## orthorhombic ordered Sc2Te0.25Se0.75 (Amm2, orthorhombic)
GGA-PBEsol results
density of states within about 0.4 eV of the Fermi energy: 0.836 states/eV per atom
ΔE_mix vs. I4/mmm Sc2Te and I4/mmm Sc2Se: 16.27 meV/atom

## orthorhombic PbGe2Se3 (Cmcm, orthorhombic)
r²SCAN results
density of states within about 0.4 eV of the Fermi energy: 0.103 states/eV per atom

## tetragonal RbMgAgTe2(100) slab (I-4m2, tetragonal), 13.4 Å film
HSE results
ionization potential: 4.82 eV

## RuInO4 (P2/c), (010) surface, 11.4 Å film
GGA-PBEsol results
remark: not the ground state; doubtful: two programs disagree under PBEsol
magnetization M: 0.36 μ_B/atom